Computed values

We ran r2SCAN+rVV10 on MgHg2Te3 in Cmc2_1 (at 300 K) and found that its κ_lat (a axis) is 0.35 W/(m·K), its κ_ph ∥ b is 0.37 W/(m·K) and its κ_lat (c axis) is 0.50 W/(m·K).

When clinopyroxene CaZnGe2O6 (at 600 K) is calculated with DFT (r2SCAN), the lattice thermal conductivity is 2.4 W/(m·K), the isotopically pure lattice thermal conductivity is 2.4 W/(m·K), the lattice thermal conductivity at a grain size of 100 nm is 2.1 W/(m·K), the phonon thermal diffusivity D_ph is 0.75 mm²/s, the constant-volume heat capacity is 3.18 MJ/(m³ K) and the anharmonic linewidth/frequency (heat-capacity-weighted, %) is 5.3.

When SiSeS in Ima2 (at 600 K) is calculated with r2SCAN+rVV10, the κ_lat (a axis) is 5.5 W/(m·K).

When Pr2ZrS5 in Pnma (at 600 K) is calculated with DFT (r2SCAN), the lattice thermal conductivity is 1.5 W/(m·K), the isotopically pure lattice thermal conductivity is 1.5 W/(m·K), the lattice thermal conductivity at a grain size of 100 nm is 1.2 W/(m·K), the phonon thermal diffusivity D_ph is 0.80 mm²/s, the constant-volume heat capacity is 1.85 MJ/(m³ K) and the anharmonic linewidth/frequency (heat-capacity-weighted, %) is 3.8.

When EuPS3 in P2_1/c (at 300 K) is calculated with DFT (r2SCAN), the lattice thermal conductivity is 1.6 W/(m·K), the isotopically pure lattice thermal conductivity is 1.6 W/(m·K), the lattice thermal conductivity at a grain size of 100 nm is 1.0 W/(m·K), the phonon thermal diffusivity D_ph is 1.1 mm²/s, the constant-volume heat capacity is 1.54 MJ/(m³ K) and the anharmonic linewidth/frequency (heat-capacity-weighted, %) is 2.5.

We ran DFT (r2SCAN) on Mg2TeO5 in C2/c (at 600 K) and found that its κ_lat (a axis) is 4.6 W/(m·K), its κ_ph ∥ b is 4.3 W/(m·K) and its κ_lat (c axis) is 6.5 W/(m·K).

When BaMg3Sn2 in C2/m (at 300 K) is calculated with DFT (r2SCAN) (remark: metallic, and in good metals electrons carry most of the heat; the lattice part leaves out scattering by electrons, so may be too high), the lattice thermal conductivity is 2.1 W/(m·K), the isotopically pure lattice thermal conductivity is 2.1 W/(m·K), the lattice thermal conductivity at a grain size of 100 nm is 1.5 W/(m·K), the phonon thermal diffusivity D_ph is 1.5 mm²/s, the constant-volume heat capacity is 1.37 MJ/(m³ K) and the anharmonic linewidth/frequency (heat-capacity-weighted, %) is 2.1.

We ran DFT (r2SCAN) on CuZnGaSe3 in Cm (at 600 K) and found that its lattice thermal conductivity is 3.6 W/(m·K), its isotopically pure lattice thermal conductivity is 3.6 W/(m·K), its lattice thermal conductivity at a grain size of 100 nm is 2.1 W/(m·K), its phonon thermal diffusivity D_ph is 1.9 mm²/s, its constant-volume heat capacity is 1.84 MJ/(m³ K) and its anharmonic linewidth/frequency (heat-capacity-weighted, %) is 4.5.